DFT results

According to rev-vdW-DF2, the band of the bend of SiH bonded to two Cl and Ge (the lower in wavenumber of 2 such; one mode per cell) at the reacting site after the step SiH2Cl2(g) → SiHCl2* + H* (at the two atoms of one dimer (bare Ge and bare Ge)) on pristine Ge(001)(2×1) (cell area 2.6 nm²) (remark: not checked against measurements; the product may have lower forms) has an IIR per cell (E ⊥ surface) of 70 km/mol.